Calculated properties

Mg6Zn2Te7Se (space group Imm2), -2.25% biaxial strain in the (001) plane
functional: GGA-PBEsol
mean atomic volume: 25 Å³ per atom

rhombohedral AgCoO₂ (space group R3̄m, no. 166)
functional: MACE-MPA-0 (machine-learned potential)
mean atomic volume: 11 Å³ per atom

orthorhombic TiSiO₄ (space group Cmmm, no. 65)
functional: MACE-MPA-0+D3(BJ) (machine-learned potential)
mean atomic volume: 9 Å³ per atom

orthorhombic Sn₃CdO₄ (space group Amm2, no. 38)
functional: PBE+D3(BJ)
mean atomic volume: 17 Å³ per atom